Formula  Symmetry  Method  Result
Rh2AgB  P-3m1  DFT-r2SCAN  volume-normalized absorption cross section of a small nanosphere in water (400–700 nm) 25 μm²/μm³; volume-normalized absorption cross section of a small nanosphere in water (700–1350 nm) 5.7 μm²/μm³
RbLiHgSe2  I-4m2  r2SCAN+rVV10  minimum Hg–Se interatomic distance 2.68 Å; minimum Li–Se interatomic distance 2.68 Å; minimum Rb–Se interatomic distance 3.62 Å
Ti2RuPd  P4/mmm  DFT-r2SCAN  main component Vzz of the EFG tensor at Ti 0.42 ×10²¹ V/m²; ηQ(Ti) 0.00; magnitude of CQ(Ti) 2.52 MHz; highest ν_NQR(Ti) 0.540 MHz; main component Vzz of the EFG tensor at Ru 3.30 ×10²¹ V/m²; ηQ(Ru) 0.00
Pu2SiO5  C2/c  r2SCAN+U  enthalpy of formation -3.45 eV per atom